Calculations on monoclinic LiCoCO₇P (No. 4) with r²SCAN+U yield a 2p-projected electron count per O site in the occupied bands of 4.8 and a VBM-referenced center of mass of the occupied O 2p partial DOS of -3.03 eV.
With r2SCAN, we obtain for orthorhombic In₆Ir₆Ca (No. 71) a reflectance at 450 nm of 50 %, a reflectance at 550 nm of 58 %, a reflectance at 633 nm of 56 % and a reflectance at 650 nm of 55 %.
With r2SCAN, we obtain for cubic Ta₄CuTe₄Se₄ (No. 216) a K_0 of 67 GPa.
With r²SCAN shifted to the HSE06 gap, we obtain for tetragonal TaBi₄O₈Cl (No. 123) a refractive index in the long-wavelength limit of 2.42, an optical permittivity ε_opt of 5.84, a refractive index at 589 nm of 2.52, a double refraction at long wavelengths of 0.115, a Δn(589 nm) of 0.117 and an energy at which direct absorption first reaches 1 per micrometre of 2.93 eV.